| compound | space group | method | result |
|---|---|---|---|
| tetragonal BaCu<sub>2</sub>GaSe<sub>4</sub> | I-42m | r²SCAN | avg. Bader vol. (Ba) 25.6 Å3; avg. Bader vol. (Cu) 17.0 Å3; avg. Bader vol. (Ga) 13.9 Å3; avg. Bader vol. (Se) 29.9 Å3 |
| monoclinic Sc<sub>3</sub>Ru<sub>2</sub>Ga<sub>4</sub> | C2/m | r²SCAN | avg. Bader vol. (Sc) 11.0 Å3; avg. Bader vol. (Ru) 22.3 Å3; avg. Bader vol. (Ga) 18.7 Å3 |
| monoclinic Ac<sub>2</sub>ZnMnO<sub>6</sub> | C2/m | r2SCAN+U | avg. Bader vol. (Zn) 7.9 Å3; avg. Bader vol. (Mn) 6.5 Å3; avg. Bader vol. (Ac) 19.7 Å3; avg. Bader vol. (O) 11.6 Å3 |
| tetragonal La<sub>2</sub>RhPt<sub>4</sub>Ga<sub>3</sub> | P-4m2 | r²SCAN | avg. Bader vol. (La) 20.6 Å3; avg. Bader vol. (Rh) 18.7 Å3; avg. Bader vol. (Pt) 22.7 Å3; avg. Bader vol. (Ga) 13.8 Å3 |
| monoclinic Sc<sub>4</sub>Cr<sub>2</sub>Ga<sub>3</sub>C<sub>3</sub> | C2/c | r²SCAN | avg. Bader vol. (Sc) 10.4 Å3; avg. Bader vol. (Cr) 10.8 Å3; avg. Bader vol. (Ga) 22.7 Å3; avg. Bader vol. (C) 13.9 Å3 |
| tetragonal Nb<sub>5</sub>Fe<sub>4</sub>Si<sub>4</sub> | I4/m | r²SCAN | avg. Bader vol. (Nb) 15.0 Å3; avg. Bader vol. (Fe) 12.0 Å3; avg. Bader vol. (Si) 16.1 Å3 |
| monoclinic C<sub>14</sub>H<sub>18</sub>N<sub>4</sub>O<sub>4</sub> | P2<sub>1</sub>/c | r2SCAN+rVV10 | avg. Bader vol. (C) 8.8 Å3; avg. Bader vol. (H) 4.9 Å3; avg. Bader vol. (O) 17.2 Å3; avg. Bader vol. (N) 13.6 Å3 |
| rhombohedral Ca<sub>2</sub>Pt<sub>3</sub>Ge | R-3m | r²SCAN | avg. Bader vol. (Ca) 12.7 Å3; avg. Bader vol. (Pt) 23.0 Å3; avg. Bader vol. (Ge) 16.4 Å3 |
| hulsite (Fe<sub>3</sub>O<sub>2</sub>(BO<sub>3</sub>)) | - | r2SCAN+U | avg. Bader vol. (Fe) 8.8 Å3; avg. Bader vol. (B) 1.6 Å3; avg. Bader vol. (O) 12.4 Å3 |
| rhombohedral MnSbS<sub>2</sub> | R-3m | r²SCAN | avg. Bader vol. (Mn) 9.8 Å3; avg. Bader vol. (Sb) 29.2 Å3; avg. Bader vol. (S) 23.4 Å3 |
| tetragonal Ce<sub>2</sub>InGe<sub>2</sub> | P4/mbm | r²SCAN | avg. Bader vol. (Ce) 22.8 Å3; avg. Bader vol. (In) 28.7 Å3; avg. Bader vol. (Ge) 25.6 Å3 |
| hexagonal ScPdSn | P-62m | r²SCAN | avg. Bader vol. (Sc) 11.6 Å3; avg. Bader vol. (Pd) 23.3 Å3; avg. Bader vol. (Sn) 23.4 Å3 |
| FePd2Pt3 | Cmmm | r²SCAN | avg. Bader vol. (Fe) 9.5 Å3; avg. Bader vol. (Pd) 14.2 Å3; avg. Bader vol. (Pt) 16.9 Å3 |
| MoCoZn2 | P4mm | r²SCAN | avg. Bader vol. (Mo) 14.9 Å3; avg. Bader vol. (Co) 12.1 Å3; avg. Bader vol. (Zn) 13.1 Å3 |
| LiAgCo2F8 | Cmmm | r2SCAN+U | avg. Bader vol. (Li) 3.2 Å3; avg. Bader vol. (Ag) 16.3 Å3; avg. Bader vol. (Co) 7.9 Å3; avg. Bader vol. (F) 13.8 Å3 |
| tetragonal CaIr<sub>2</sub>GaP | P4/nmm | r²SCAN | avg. Bader vol. (Ca) 12.3 Å3; avg. Bader vol. (Ir) 21.5 Å3; avg. Bader vol. (Ga) 13.7 Å3; avg. Bader vol. (P) 14.6 Å3 |
| orthorhombic titanyl fluoride (TiOF<sub>2</sub>) | C222<sub>1</sub> | r²SCAN | avg. Bader vol. (Ti) 6.9 Å3; avg. Bader vol. (O) 15.2 Å3; avg. Bader vol. (F) 13.8 Å3 |
| hexagonal HfMn<sub>6</sub>Sn<sub>6</sub> | P6/mmm | r²SCAN | avg. Bader vol. (Hf) 17.4 Å3; avg. Bader vol. (Mn) 13.6 Å3; avg. Bader vol. (Sn) 23.9 Å3 |
| tetragonal Mg<sub>2</sub>CuZn | P4/mmm | r²SCAN | avg. Bader vol. (Mg) 6.1 Å3; avg. Bader vol. (Cu) 25.9 Å3; avg. Bader vol. (Zn) 26.7 Å3 |
| trigonal NiCr<sub>5</sub>O<sub>9</sub> | P-3 | r2SCAN+U | avg. Bader vol. (Ni) 8.6 Å3; avg. Bader vol. (Cr) 7.5 Å3; avg. Bader vol. (O) 11.0 Å3 |
| HfCu6Zn6 | Immm | r²SCAN | avg. Bader vol. (Hf) 15.1 Å3; avg. Bader vol. (Cu) 12.7 Å3; avg. Bader vol. (Zn) 13.7 Å3 |
| triclinic C<sub>24</sub>H<sub>20</sub>Cl<sub>2</sub>N<sub>4</sub> | P-1 | r2SCAN+rVV10 | avg. Bader vol. (C) 9.4 Å3; avg. Bader vol. (H) 6.7 Å3; avg. Bader vol. (N) 15.1 Å3; avg. Bader vol. (Cl) 29.4 Å3 |
| hexagonal ThRu<sub>3</sub>Si<sub>2</sub> | P6/mmm | r²SCAN | avg. Bader vol. (Th) 21.1 Å3; avg. Bader vol. (Ru) 17.9 Å3; avg. Bader vol. (Si) 11.6 Å3 |
| orthorhombic LiCe<sub>2</sub>GaS<sub>5</sub> | Cmc2<sub>1</sub> | r²SCAN | avg. Bader vol. (Li) 3.6 Å3; avg. Bader vol. (Ce) 19.8 Å3; avg. Bader vol. (Ga) 11.9 Å3; avg. Bader vol. (S) 26.9 Å3 |
| rhombohedral Y<sub>8</sub>Sn<sub>3</sub>SbTe<sub>4</sub> | R-3m | r2SCAN+rVV10 | avg. Bader vol. (Y) 17.2 Å3; avg. Bader vol. (Sn) 42.2 Å3; avg. Bader vol. (Sb) 42.1 Å3; avg. Bader vol. (Te) 42.3 Å3 |
| monoclinic NiNbO<sub>4</sub> | C2/m | r2SCAN+U | avg. Bader vol. (Ni) 7.6 Å3; avg. Bader vol. (Nb) 9.7 Å3; avg. Bader vol. (O) 13.6 Å3 |
| rhombohedral BaSr<sub>7</sub>CoFe<sub>7</sub>O<sub>24</sub> | R3m | r2SCAN+U | avg. Bader vol. (Ba) 19.4 Å3; avg. Bader vol. (Sr) 15.1 Å3; avg. Bader vol. (Co) 7.0 Å3; avg. Bader vol. (Fe) 6.7 Å3; avg. Bader vol. (O) 11.7 Å3 |
| monoclinic CsScGeTe<sub>3</sub> | P2<sub>1</sub>/m | r2SCAN+rVV10 | avg. Bader vol. (Cs) 38.5 Å3; avg. Bader vol. (Sc) 11.8 Å3; avg. Bader vol. (Ge) 21.5 Å3; avg. Bader vol. (Te) 45.2 Å3 |
| Sc3ZnO | C2/m | r²SCAN | avg. Bader vol. (Sc) 15.1 Å3; avg. Bader vol. (Zn) 31.0 Å3; avg. Bader vol. (O) 12.6 Å3 |
| triclinic C<sub>24</sub>H<sub>20</sub>CdN<sub>10</sub>O<sub>6</sub> | P-1 | r2SCAN+rVV10 | avg. Bader vol. (Cd) 14.6 Å3; avg. Bader vol. (C) 9.7 Å3; avg. Bader vol. (O) 16.4 Å3; avg. Bader vol. (N) 15.4 Å3; avg. Bader vol. (H) 4.5 Å3 |
| ZnIn2O4 | Pnma | r²SCAN | avg. Bader vol. (Zn) 12.1 Å3; avg. Bader vol. (In) 11.9 Å3; avg. Bader vol. (O) 13.5 Å3 |
| tetragonal V<sub>5</sub>W<sub>4</sub>Al | P4/mmm | r²SCAN | avg. Bader vol. (V) 10.8 Å3; avg. Bader vol. (W) 19.2 Å3; avg. Bader vol. (Al) 13.9 Å3 |